Relaxed structures from a DFT study of N on Si's site at the C core of the basal 30° Shockley partial in SiC (P63mc)

They can include metastable forms and reference structures, such as a clean host or a free molecule. Learned potentials proposed many of the starting structures, and made any amorphous part.

The defect in the dipole's cell (C448NSi447, net moment 1 μB), relaxed in r2SCAN:
896
Lattice="19.1785 -20.1684 -0.681 18.2296 20.1684 0.7312 0 0 12.3107" pbc="T T T"
Si 11.852 0.259 0.047
C 19.047 -2.833 0.148
Si 20.814 -2.199 0.126
C 15.377 -0.333 0.072
C 17.269 -17.957 0.194
Si 20.832 -17.331 0.2
C 20.894 -5.352 0.237
Si 19.101 -4.728 0.221
C 13.678 -2.859 0.228
C 24.431 -2.8 0.182
Si 15.456 -2.221 0.164
Si 26.208 -2.137 0.195
C 15.552 -15.434 0.285
C 20.886 -15.441 0.252
Si 19.112 -14.808 0.261
C 19.14 -12.912 0.289
C 24.501 -12.927 0.316
Si 15.584 -12.285 0.321
Si 20.925 -12.289 0.291
C 15.59 -10.399 0.319
C 20.932 -10.397 0.301
Si 17.367 -9.769 0.298
Si 22.713 -9.763 0.323
C 12.031 -7.882 0.347
C 17.356 -7.875 0.278
C 22.705 -7.861 0.316
Si 15.575 -7.255 0.29
Si 20.917 -7.243 0.28
C 15.548 -5.369 0.258
Si 13.762 -4.748 0.293
Si 24.473 -4.696 0.276
C 13.805 -12.901 0.361
C 10.257 -10.385 0.422
C 26.288 -10.405 0.385
Si 12.036 -9.767 0.369
Si 10.255 -7.267 0.405
Si 26.285 -7.212 0.392
C 10.249 -5.386 0.401
C 26.28 -5.3 0.358
Si 10.218 -2.302 0.385
Si 28.071 -9.77 0.452
C 28.067 -7.857 0.478
Si 8.474 -4.773 0.509
Si 29.896 -4.7 0.545
C 31.674 -5.352 0.599
C 8.469 -2.897 0.583
C 29.941 -2.802 0.605
Si 8.651 0.251 0.619
C 3.22 -2.844 0.677
Si 4.995 -2.219 0.67
Si 31.755 -2.192 0.693
C 5.061 -0.326 0.769
C 31.88 -0.297 0.839
Si 3.317 0.314 0.79
Si 35.421 0.321 0.842
Si 30.142 0.344 0.911
C 3.422 2.204 0.881
Si 7.047 2.788 0.949
C 8.844 2.115 1.003
C 30.202 2.243 1.025
Si 33.739 2.846 0.963
C 7.089 4.685 1.002
Si 5.302 5.338 0.969
Si 7.112 7.859 1.043
Si 28.48 2.973 1.141
Si 10.697 5.293 1.126
Si 32.017 5.376 1.068
C 10.689 7.208 1.126
C 28.49 4.829 1.162
Si 26.71 5.423 1.239
C 26.709 7.302 1.231
Si 12.472 7.848 1.207
Si 28.488 7.909 1.169
C 12.465 9.75 1.217
Si 24.929 10.407 1.226
C 24.933 12.291 1.22
C 24.997 2.254 1.314
C 12.496 4.68 1.26
C 23.182 4.755 1.321
Si 16.075 5.347 1.326
Si 21.404 5.374 1.342
C 16.052 7.244 1.284
C 21.385 7.267 1.31
Si 17.828 7.875 1.305
Si 23.155 7.9 1.285
C 17.819 9.765 1.294
C 23.152 9.781 1.267
Si 14.249 10.387 1.264
Si 19.598 10.4 1.295
C 14.254 12.289 1.285
C 19.606 12.294 1.304
Si 12.473 12.921 1.25
Si 17.829 12.915 1.312
Si 23.161 12.913 1.273
C 17.856 14.805 1.345
C 23.178 14.795 1.308
Si 16.083 15.438 1.343
Si 21.413 15.432 1.345
Si 25.072 0.353 1.435
C 14.339 2.188 1.421
C 19.704 2.215 1.425
Si 12.523 2.783 1.356
Si 17.915 2.835 1.423
Si 23.222 2.866 1.37
C 17.864 4.725 1.357
C 16.135 17.333 1.405
Si 17.925 17.964 1.424
C 23.341 -0.297 1.523
Si 19.802 0.32 1.528
C 18.003 19.859 1.503
C 18.052 -0.322 1.565
Si 14.447 0.298 1.592
C 19.93 -17.958 1.725
Si 18.165 -17.328 1.742
C 16.374 -2.845 1.704
C 21.728 -2.822 1.688
Si 18.138 -2.21 1.669
Si 23.499 -2.181 1.685
C 12.659 -0.351 1.685
C 18.214 -15.439 1.794
Si 16.445 -14.804 1.823
Si 21.791 -14.814 1.8
C 21.818 -12.915 1.829
Si 18.251 -12.288 1.832
C 18.259 -10.4 1.836
Si 20.037 -9.767 1.836
C 14.693 -7.878 1.839
C 20.028 -7.87 1.82
Si 18.244 -7.251 1.81
C 18.219 -5.363 1.77
C 23.581 -5.334 1.816
Si 16.432 -4.738 1.778
Si 21.781 -4.717 1.77
C 27.207 -2.721 1.815
Si 12.82 -2.231 1.79
C 16.47 -12.911 1.851
Si 12.923 -12.272 1.91
Si 23.606 -12.293 1.852
C 12.927 -10.394 1.9
C 23.61 -10.396 1.869
Si 14.702 -9.769 1.862
Si 25.394 -9.761 1.914
C 25.387 -7.849 1.92
Si 12.912 -7.263 1.875
Si 23.597 -7.23 1.859
C 12.891 -5.378 1.855
Si 11.113 -4.757 1.934
Si 27.191 -4.655 1.903
C 11.067 -2.834 1.948
Si 9.366 -9.768 1.968
C 9.364 -7.89 1.95
Si 7.59 -7.271 2.023
Si 28.966 -7.226 2.035
C 7.596 -5.397 2.053
C 28.976 -5.319 2.052
Si 5.838 -4.747 2.116
Si 29.052 -2.16 2.145
Si 32.583 -4.723 2.163
C 5.868 -2.854 2.185
C 32.635 -2.826 2.231
Si 7.65 -2.253 2.151
Si 2.349 -2.208 2.229
C 7.81 -0.363 2.218
Si 34.435 -2.202 2.272
C 2.417 -0.313 2.307
Si 0.665 0.319 2.325
Si 6.016 0.29 2.295
Si 27.635 0.551 2.347
C 34.522 -0.306 2.37
Si 32.763 0.329 2.405
Si 4.34 2.822 2.437
C 29.274 -0.293 2.456
C 6.12 2.177 2.455
C 32.845 2.219 2.497
C 4.392 4.714 2.492
Si 9.779 2.728 2.627
Si 31.092 2.862 2.566
C 9.79 4.645 2.631
C 31.125 4.751 2.613
Si 8 5.309 2.565
C 8.007 7.221 2.588
C 27.619 2.37 2.704
Si 29.37 5.421 2.692
C 29.376 7.298 2.7
Si 9.793 7.847 2.655
C 9.787 9.753 2.681
Si 11.57 10.389 2.747
Si 25.851 2.92 2.823
C 25.827 4.793 2.797
Si 13.395 5.326 2.801
Si 24.054 5.4 2.844
C 13.375 7.228 2.762
C 24.043 7.285 2.821
Si 15.154 7.864 2.812
Si 20.494 7.886 2.847
Si 25.818 7.908 2.776
C 15.145 9.757 2.809
C 20.487 9.772 2.832
C 25.816 9.784 2.757
Si 16.927 10.393 2.831
Si 22.264 10.405 2.811
C 11.57 12.298 2.774
C 16.934 12.291 2.847
C 22.271 12.294 2.815
Si 15.154 12.914 2.834
Si 20.498 12.916 2.844
C 11.606 2.136 2.897
C 22.355 2.231 2.928
Si 15.239 2.822 2.948
Si 20.575 2.848 2.95
C 15.19 4.712 2.867
C 20.526 4.737 2.892
Si 18.744 5.36 2.889
C 18.721 7.255 2.85
C 15.181 14.807 2.867
C 20.52 14.803 2.879
Si 18.752 15.436 2.895
C 26.053 -0.247 2.988
Si 22.444 0.336 3.043
C 17.037 2.206 2.973
C 18.798 17.33 2.954
C 15.403 -0.334 3.12
C 20.696 -0.311 3.087
Si 17.148 0.311 3.082
C 19.046 -2.833 3.223
Si 15.492 -2.222 3.24
Si 20.811 -2.199 3.204
C 17.27 -17.957 3.272
Si 20.835 -17.332 3.276
C 20.887 -15.442 3.329
Si 19.113 -14.809 3.338
C 15.563 -5.376 3.334
C 20.894 -5.353 3.315
Si 19.102 -4.728 3.298
C 13.747 -2.868 3.305
C 24.447 -2.787 3.258
Si 26.235 -2.118 3.279
Si 11.79 0.256 3.287
C 15.553 -15.434 3.362
C 13.806 -12.903 3.438
C 19.14 -12.913 3.367
C 24.499 -12.924 3.393
Si 15.585 -12.287 3.398
Si 20.925 -12.289 3.368
C 15.592 -10.403 3.394
C 20.931 -10.398 3.378
Si 12.037 -9.773 3.446
Si 17.369 -9.771 3.375
Si 22.713 -9.763 3.401
C 12.033 -7.892 3.425
C 17.362 -7.879 3.354
C 22.705 -7.862 3.393
Si 15.583 -7.261 3.368
Si 20.917 -7.244 3.358
C 26.282 -5.3 3.434
Si 13.784 -4.758 3.369
Si 24.478 -4.69 3.353
C 10.256 -10.387 3.499
C 26.288 -10.405 3.463
Si 28.071 -9.77 3.53
Si 10.253 -7.287 3.477
Si 26.285 -7.212 3.469
C 10.247 -5.418 3.478
C 28.067 -7.857 3.555
Si 8.479 -4.788 3.59
Si 29.894 -4.701 3.627
Si 10.226 -2.312 3.583
C 31.673 -5.352 3.678
C 8.474 -2.915 3.664
C 29.937 -2.804 3.695
Si 4.999 -2.219 3.742
C 3.222 -2.843 3.753
Si 31.75 -2.188 3.777
C 5.08 -0.325 3.811
Si 3.327 0.313 3.848
C 31.86 -0.293 3.935
Si 8.589 0.266 3.852
Si 35.423 0.321 3.921
Si 30.102 0.352 4.006
C 3.426 2.203 3.956
Si 7.034 2.804 4.031
Si 33.739 2.846 4.04
Si 5.298 5.343 4.047
C 10.217 -0.503 4.148
C 8.81 2.14 4.093
C 30.204 2.241 4.109
C 7.08 4.695 4.081
Si 32.018 5.375 4.145
Si 7.111 7.859 4.121
Si 28.474 2.929 4.228
C 28.486 4.805 4.243
Si 10.699 5.295 4.201
C 10.69 7.209 4.203
Si 28.487 7.909 4.247
C 12.502 4.685 4.331
Si 26.712 5.418 4.318
C 26.709 7.298 4.308
Si 12.473 7.849 4.286
C 12.466 9.75 4.296
C 23.151 9.78 4.345
Si 14.249 10.387 4.342
Si 24.928 10.404 4.305
C 24.931 12.285 4.302
Si 12.473 12.921 4.328
C 24.997 2.263 4.388
Si 12.537 2.793 4.425
Si 23.223 2.867 4.445
C 17.863 4.725 4.436
C 23.181 4.756 4.398
Si 16.074 5.346 4.406
Si 21.404 5.374 4.419
C 16.051 7.243 4.363
C 21.384 7.266 4.387
Si 17.828 7.875 4.383
Si 23.154 7.899 4.362
C 17.819 9.765 4.372
Si 19.598 10.4 4.373
C 14.254 12.289 4.363
C 19.607 12.294 4.383
Si 17.83 12.915 4.391
Si 23.161 12.912 4.351
C 17.857 14.805 4.425
C 23.177 14.795 4.385
Si 16.085 15.437 4.422
Si 21.414 15.433 4.423
Si 25.111 0.37 4.496
C 14.357 2.189 4.492
C 19.703 2.216 4.505
Si 17.914 2.835 4.503
C 16.137 17.333 4.484
Si 17.928 17.963 4.505
C 18.042 -0.319 4.648
C 23.361 -0.288 4.584
Si 19.796 0.321 4.609
C 18.004 19.859 4.584
C 12.85 -0.371 4.735
Si 14.538 0.295 4.653
C 19.934 -17.961 4.803
Si 18.168 -17.33 4.82
C 18.224 -5.365 4.849
Si 21.782 -4.716 4.846
C 16.394 -2.843 4.787
C 21.731 -2.819 4.763
Si 18.147 -2.208 4.75
Si 23.503 -2.173 4.757
C 18.216 -15.44 4.872
Si 16.446 -14.805 4.901
Si 21.789 -14.811 4.878
C 16.47 -12.912 4.93
C 21.817 -12.914 4.907
Si 18.251 -12.29 4.911
Si 23.606 -12.294 4.931
C 18.259 -10.402 4.914
C 23.61 -10.397 4.947
Si 14.708 -9.778 4.939
Si 20.038 -9.768 4.914
C 14.707 -7.895 4.916
C 20.03 -7.872 4.898
Si 18.247 -7.253 4.888
Si 23.597 -7.231 4.935
C 12.931 -5.421 4.929
C 23.582 -5.335 4.891
Si 16.44 -4.738 4.857
C 27.197 -2.731 4.896
Si 12.883 -2.267 4.856
Si 12.924 -12.274 4.987
C 12.929 -10.397 4.978
Si 9.366 -9.771 5.048
Si 25.394 -9.761 4.992
C 9.365 -7.895 5.03
C 25.388 -7.848 4.997
Si 12.932 -7.288 4.951
Si 11.158 -4.84 5.002
Si 27.188 -4.659 4.982
C 11.178 -3.012 4.971
Si 7.593 -7.274 5.103
Si 28.965 -7.227 5.113
C 7.596 -5.401 5.133
C 28.973 -5.323 5.131
Si 5.836 -4.753 5.195
Si 32.585 -4.725 5.24
Si 7.611 -2.248 5.221
Si 29.023 -2.148 5.224
C 5.854 -2.867 5.263
C 32.639 -2.829 5.306
Si 2.367 -2.209 5.312
Si 34.436 -2.202 5.348
C 7.618 -0.356 5.311
C 2.441 -0.313 5.384
C 34.528 -0.307 5.445
Si 0.677 0.317 5.403
Si 5.931 0.303 5.384
C 29.162 -0.262 5.517
Si 32.774 0.331 5.474
C 6.1 2.188 5.534
Si 4.333 2.832 5.517
C 32.848 2.221 5.574
Si 31.096 2.864 5.64
C 4.387 4.72 5.57
Si 8.002 5.308 5.641
Si 9.8 2.738 5.69
C 9.796 4.65 5.706
C 31.126 4.752 5.69
C 8.008 7.22 5.665
Si 9.793 7.845 5.734
C 27.59 2.373 5.778
Si 29.371 5.422 5.762
C 13.373 7.223 5.843
C 29.377 7.298 5.775
C 9.788 9.752 5.759
C 25.815 9.783 5.837
Si 11.57 10.389 5.825
C 10.249 -0.519 5.883
Si 25.836 2.93 5.898
C 15.188 4.709 5.949
C 25.821 4.8 5.876
Si 13.39 5.317 5.884
Si 24.05 5.402 5.922
C 18.722 7.255 5.928
C 24.042 7.287 5.899
Si 15.153 7.862 5.891
Si 20.495 7.886 5.925
Si 25.817 7.907 5.854
C 15.144 9.756 5.887
C 20.488 9.772 5.91
Si 16.926 10.392 5.909
Si 22.265 10.406 5.89
C 11.57 12.298 5.852
C 16.933 12.29 5.924
C 22.274 12.296 5.896
Si 15.154 12.913 5.912
Si 20.5 12.917 5.924
C 15.181 14.806 5.944
C 25.947 -0.284 6.045
C 11.637 2.146 5.952
C 22.359 2.231 6.006
Si 15.233 2.819 6.029
Si 20.578 2.848 6.028
C 20.528 4.737 5.97
Si 18.745 5.361 5.967
C 20.525 14.805 5.96
Si 18.756 15.437 5.975
C 18.808 17.331 6.036
Si 22.456 0.336 6.111
Si 27.589 0.554 6.141
C 17.034 2.206 6.055
C 15.398 -0.331 6.231
C 20.706 -0.31 6.161
Si 11.873 0.254 6.188
Si 17.146 0.312 6.18
C 19.051 -2.833 6.305
C 24.43 -2.8 6.337
Si 15.508 -2.22 6.324
Si 20.816 -2.199 6.283
C 17.27 -17.957 6.35
Si 20.836 -17.334 6.356
C 15.552 -15.434 6.441
C 20.888 -15.443 6.407
Si 19.113 -14.809 6.417
C 19.141 -12.914 6.445
Si 20.925 -12.29 6.447
C 17.364 -7.881 6.433
Si 15.586 -7.263 6.445
Si 20.918 -7.244 6.436
C 15.57 -5.38 6.413
C 20.896 -5.353 6.392
Si 13.791 -4.76 6.449
Si 19.104 -4.729 6.377
Si 24.472 -4.696 6.431
C 13.779 -2.87 6.386
Si 26.207 -2.137 6.35
C 13.805 -12.903 6.517
C 24.502 -12.929 6.471
Si 15.585 -12.289 6.477
C 15.593 -10.405 6.475
C 20.932 -10.398 6.457
C 26.288 -10.406 6.541
Si 12.038 -9.776 6.525
Si 17.37 -9.773 6.454
Si 22.714 -9.763 6.479
C 12.036 -7.897 6.502
C 22.706 -7.862 6.471
Si 26.285 -7.213 6.548
C 26.28 -5.3 6.513
Si 10.273 -2.327 6.452
C 10.257 -10.39 6.578
Si 28.071 -9.771 6.608
C 28.067 -7.858 6.634
Si 10.255 -7.291 6.559
C 10.253 -5.432 6.554
Si 8.497 -4.779 6.655
Si 29.896 -4.7 6.7
C 8.513 -2.902 6.704
C 31.674 -5.352 6.755
C 3.246 -2.843 6.844
C 29.94 -2.802 6.76
Si 5.035 -2.222 6.839
Si 31.754 -2.192 6.848
Si 8.68 0.246 6.753
C 5.082 -0.329 6.923
Si 3.33 0.31 6.946
C 31.88 -0.297 6.995
Si 35.421 0.321 6.998
C 3.428 2.201 7.037
Si 30.142 0.344 7.067
C 8.849 2.112 7.148
Si 7.052 2.784 7.1
Si 33.739 2.845 7.118
Si 5.304 5.336 7.124
C 30.202 2.243 7.181
C 7.09 4.681 7.156
Si 32.017 5.375 7.224
Si 7.112 7.857 7.199
Si 28.48 2.973 7.297
C 28.49 4.829 7.317
Si 10.696 5.287 7.284
C 10.689 7.204 7.283
Si 28.488 7.906 7.326
C 12.492 4.667 7.419
Si 26.709 5.422 7.395
C 16.052 7.243 7.44
C 26.708 7.3 7.386
Si 12.471 7.847 7.364
Si 23.155 7.9 7.44
C 12.465 9.749 7.374
C 23.153 9.781 7.423
Si 14.249 10.387 7.419
Si 24.93 10.407 7.386
C 14.254 12.288 7.44
C 24.936 12.293 7.386
Si 12.473 12.921 7.406
Si 23.165 12.915 7.433
C 24.997 2.254 7.47
Si 12.516 2.762 7.512
Si 23.222 2.866 7.526
C 17.864 4.725 7.513
C 23.182 4.754 7.477
Si 16.076 5.346 7.484
Si 21.404 5.374 7.497
C 21.385 7.267 7.465
Si 17.828 7.875 7.461
C 17.819 9.765 7.45
Si 19.598 10.4 7.451
C 19.606 12.293 7.46
Si 17.829 12.914 7.468
C 17.856 14.804 7.502
C 23.187 14.799 7.473
Si 16.084 15.437 7.499
Si 21.421 15.433 7.506
Si 25.072 0.353 7.591
C 14.336 2.182 7.576
C 19.705 2.216 7.582
Si 17.916 2.836 7.58
C 16.136 17.333 7.561
Si 17.926 17.964 7.581
C 18.057 -0.322 7.724
C 23.341 -0.297 7.679
Si 14.45 0.291 7.747
Si 19.805 0.321 7.686
C 18.003 19.859 7.659
C 21.728 -2.822 7.845
Si 18.149 -2.21 7.833
Si 23.499 -2.181 7.841
C 12.665 -0.371 7.827
C 19.931 -17.959 7.881
Si 18.167 -17.329 7.897
C 18.215 -15.439 7.95
C 18.225 -5.365 7.928
Si 16.44 -4.739 7.936
Si 21.781 -4.718 7.926
C 11.189 -2.935 7.892
C 16.393 -2.846 7.874
Si 12.854 -2.252 7.91
Si 16.446 -14.805 7.979
Si 21.793 -14.816 7.956
C 16.47 -12.912 8.009
C 21.819 -12.917 7.985
Si 18.251 -12.289 7.989
Si 23.607 -12.296 8.008
C 18.259 -10.402 7.993
C 23.61 -10.398 8.025
Si 14.705 -9.773 8.017
Si 20.038 -9.768 7.992
C 14.7 -7.887 7.993
C 20.03 -7.872 7.977
Si 12.922 -7.272 8.026
Si 18.247 -7.253 7.966
Si 23.597 -7.231 8.015
C 12.911 -5.399 8.004
C 23.581 -5.335 7.972
C 27.206 -2.721 7.971
Si 12.924 -12.274 8.067
C 12.928 -10.397 8.057
Si 9.366 -9.771 8.127
Si 25.394 -9.762 8.07
C 9.366 -7.895 8.11
C 25.387 -7.849 8.076
Si 11.136 -4.763 8.059
Si 27.191 -4.655 8.059
Si 7.602 -7.257 8.186
Si 28.966 -7.226 8.191
C 7.623 -5.368 8.221
C 28.976 -5.319 8.207
Si 5.861 -4.74 8.279
Si 32.583 -4.724 8.318
Si 7.768 -2.241 8.314
Si 29.052 -2.16 8.3
C 5.949 -2.848 8.366
C 32.634 -2.826 8.386
Si 2.357 -2.208 8.384
Si 34.433 -2.202 8.426
C 7.844 -0.36 8.365
Si 6.034 0.284 8.447
C 2.421 -0.313 8.46
C 34.521 -0.306 8.525
Si 0.668 0.319 8.479
Si 27.635 0.551 8.502
C 29.273 -0.293 8.611
Si 32.762 0.329 8.56
C 6.132 2.17 8.61
Si 4.347 2.817 8.593
C 4.397 4.71 8.647
C 32.845 2.219 8.652
Si 31.092 2.862 8.722
Si 8.002 5.301 8.72
C 8.008 7.215 8.743
Si 9.779 2.705 8.779
C 9.789 4.629 8.787
C 31.125 4.751 8.769
Si 29.37 5.42 8.848
Si 9.792 7.844 8.811
C 9.787 9.751 8.837
C 27.619 2.37 8.86
C 13.374 7.223 8.918
C 29.376 7.298 8.857
Si 25.818 7.907 8.932
C 25.817 9.782 8.914
Si 11.569 10.389 8.903
C 11.57 12.297 8.93
Si 25.851 2.919 8.979
C 15.189 4.708 9.022
C 20.527 4.737 9.048
C 25.827 4.793 8.952
Si 13.392 5.319 8.956
Si 18.745 5.36 9.045
Si 24.054 5.399 8.999
C 18.722 7.255 9.006
C 24.044 7.285 8.976
Si 15.153 7.862 8.967
Si 20.494 7.886 9.002
C 15.144 9.756 8.964
C 20.487 9.772 8.987
Si 16.926 10.393 8.987
Si 22.264 10.406 8.967
C 16.933 12.29 9.002
C 22.271 12.294 8.971
Si 15.153 12.913 8.989
Si 20.498 12.916 9
C 15.18 14.806 9.022
C 20.522 14.803 9.034
C 26.053 -0.247 9.144
C 11.584 2.084 9.056
C 17.034 2.204 9.128
C 22.355 2.231 9.084
Si 15.234 2.818 9.103
Si 20.575 2.848 9.106
Si 18.754 15.436 9.05
C 18.802 17.33 9.109
C 20.697 -0.311 9.244
Si 17.144 0.309 9.238
Si 22.444 0.336 9.199
C 15.396 -0.337 9.279
C 17.27 -17.957 9.427
Si 20.836 -17.333 9.431
C 19.047 -2.834 9.387
C 24.447 -2.787 9.414
Si 15.483 -2.224 9.399
Si 20.812 -2.199 9.363
Si 26.236 -2.117 9.434
Si 11.757 0.164 9.427
C 15.552 -15.434 9.518
C 20.888 -15.442 9.485
Si 19.113 -14.809 9.493
C 19.141 -12.913 9.523
C 24.502 -12.929 9.549
Si 20.925 -12.29 9.524
C 20.932 -10.398 9.534
Si 17.368 -9.77 9.531
C 17.36 -7.878 9.511
C 22.705 -7.863 9.549
Si 15.58 -7.258 9.522
Si 20.917 -7.244 9.514
C 15.558 -5.373 9.49
C 20.894 -5.353 9.472
Si 13.776 -4.753 9.518
Si 19.102 -4.729 9.456
Si 24.478 -4.69 9.508
C 13.731 -2.864 9.462
C 13.806 -12.902 9.595
Si 15.584 -12.286 9.555
C 15.591 -10.401 9.553
C 26.288 -10.406 9.618
Si 12.037 -9.77 9.602
Si 22.713 -9.764 9.556
C 12.034 -7.888 9.578
Si 10.258 -7.279 9.628
Si 26.285 -7.213 9.624
C 10.261 -5.407 9.614
C 26.282 -5.3 9.589
C 10.257 -10.385 9.657
Si 28.071 -9.771 9.685
C 28.067 -7.858 9.71
C 31.673 -5.352 9.833
Si 8.532 -4.74 9.755
Si 29.894 -4.701 9.783
C 29.936 -2.804 9.85
C 3.234 -2.842 9.903
C 8.651 -2.813 9.911
Si 5.017 -2.216 9.893
Si 31.749 -2.188 9.932
C 5.085 -0.323 9.962
Si 8.574 0.216 10.028
Si 3.329 0.312 10
N 10.068 -2.211 10.097
C 31.86 -0.294 10.091
Si 35.423 0.321 10.075
C 3.428 2.202 10.111
Si 30.102 0.352 10.162
Si 7.044 2.783 10.19
Si 33.739 2.846 10.195
C 7.09 4.68 10.237
Si 5.303 5.336 10.203
C 8.834 2.093 10.256
C 30.204 2.241 10.265
Si 32.018 5.376 10.301
Si 7.112 7.857 10.276
C 10.127 -0.723 10.396
Si 28.474 2.929 10.383
C 28.486 4.805 10.399
Si 10.698 5.286 10.355
C 10.69 7.204 10.358
Si 12.472 7.847 10.44
Si 28.487 7.91 10.404
C 24.997 2.263 10.544
C 12.497 4.67 10.483
Si 26.712 5.418 10.473
C 16.051 7.242 10.518
C 21.385 7.267 10.543
C 26.71 7.298 10.464
Si 17.827 7.875 10.538
Si 23.155 7.901 10.517
C 12.465 9.749 10.451
C 17.818 9.764 10.528
C 23.152 9.781 10.5
Si 14.249 10.387 10.497
Si 19.597 10.399 10.528
Si 24.93 10.408 10.46
C 14.254 12.288 10.518
C 19.605 12.293 10.537
C 24.934 12.293 10.456
Si 12.473 12.921 10.484
Si 17.829 12.914 10.546
Si 23.162 12.914 10.505
C 23.182 14.797 10.537
C 14.348 2.184 10.646
Si 12.525 2.77 10.578
Si 23.223 2.867 10.601
C 17.863 4.723 10.591
C 23.182 4.756 10.554
Si 16.074 5.344 10.56
Si 21.404 5.375 10.574
C 17.855 14.804 10.579
Si 16.084 15.437 10.576
Si 21.417 15.434 10.576
C 16.136 17.333 10.637
C 23.362 -0.288 10.739
Si 25.112 0.37 10.651
C 19.701 2.215 10.66
Si 17.912 2.833 10.658
Si 17.926 17.964 10.657
C 18.004 19.859 10.736
C 18.036 -0.321 10.804
Si 14.517 0.292 10.803
Si 19.793 0.319 10.765
C 21.732 -2.82 10.92
Si 18.135 -2.21 10.91
Si 23.504 -2.174 10.913
C 12.817 -0.366 10.888
C 19.933 -17.96 10.958
Si 18.167 -17.329 10.975
C 18.215 -15.439 11.028
Si 21.789 -14.81 11.034
Si 18.243 -7.251 11.044
C 18.217 -5.362 11.006
C 23.582 -5.335 11.046
Si 16.429 -4.736 11.014
Si 21.783 -4.716 11.002
C 16.372 -2.842 10.951
Si 12.802 -2.249 10.971
Si 16.446 -14.804 11.057
C 16.47 -12.911 11.086
C 21.817 -12.913 11.062
Si 12.924 -12.271 11.143
Si 18.251 -12.288 11.066
Si 23.607 -12.296 11.085
C 12.927 -10.392 11.135
C 18.258 -10.4 11.07
C 23.61 -10.398 11.102
Si 14.702 -9.768 11.094
Si 20.037 -9.767 11.069
Si 25.394 -9.761 11.147
C 14.694 -7.879 11.071
C 20.027 -7.871 11.054
Si 12.914 -7.263 11.105
Si 23.597 -7.23 11.091
C 12.895 -5.379 11.082
Si 11.11 -4.782 11.125
Si 27.189 -4.659 11.137
C 10.997 -2.901 11.074
C 27.198 -2.731 11.052
Si 9.367 -9.762 11.204
C 9.369 -7.878 11.186
C 25.388 -7.848 11.153
Si 7.595 -7.259 11.252
Si 28.965 -7.227 11.268
C 7.604 -5.378 11.277
C 28.974 -5.323 11.286
Si 5.835 -4.751 11.346
Si 32.584 -4.725 11.395
C 5.849 -2.867 11.417
Si 7.597 -2.233 11.411
Si 29.023 -2.148 11.379
C 32.639 -2.829 11.461
Si 2.359 -2.208 11.458
Si 34.436 -2.202 11.503
C 7.587 -0.35 11.492
C 2.438 -0.312 11.535
Si 5.911 0.309 11.547
C 34.528 -0.307 11.6
Si 0.674 0.318 11.555
Si 32.774 0.331 11.629
C 29.162 -0.263 11.672
C 6.097 2.19 11.692
C 32.848 2.221 11.73
Si 4.331 2.834 11.673
C 4.387 4.721 11.726
Si 31.096 2.864 11.796
C 31.126 4.753 11.846
Si 8.004 5.305 11.797
C 8.008 7.217 11.821
C 27.59 2.374 11.933
Si 9.803 2.73 11.855
C 9.796 4.644 11.863
Si 29.371 5.423 11.917
C 29.377 7.3 11.931
Si 9.793 7.844 11.888
C 9.787 9.751 11.914
C 25.822 4.8 12.032
Si 13.389 5.316 12.034
C 13.372 7.221 11.994
Si 15.152 7.861 12.044
Si 25.819 7.91 12.008
C 15.143 9.755 12.041
C 25.818 9.786 11.99
Si 11.57 10.389 11.98
Si 22.264 10.406 12.044
C 11.57 12.297 12.007
C 22.271 12.296 12.047
C 10.216 -0.52 12.085
C 11.635 2.147 12.119
Si 25.837 2.93 12.054
C 15.187 4.708 12.102
C 20.528 4.736 12.125
Si 18.745 5.36 12.121
Si 24.051 5.403 12.077
C 18.722 7.255 12.083
C 24.043 7.288 12.054
Si 20.494 7.886 12.08
C 20.488 9.772 12.065
Si 16.926 10.392 12.064
C 16.933 12.29 12.079
Si 15.154 12.913 12.067
Si 20.498 12.917 12.076
C 15.181 14.806 12.099
C 20.522 14.804 12.11
Si 18.753 15.437 12.127
C 25.947 -0.284 12.2
C 17.03 2.203 12.209
C 22.358 2.231 12.161
Si 15.23 2.818 12.182
Si 20.577 2.847 12.183
C 18.803 17.332 12.185
C 20.704 -0.311 12.316
Si 17.134 0.307 12.332
Si 22.455 0.336 12.266
Si 27.589 0.554 12.296
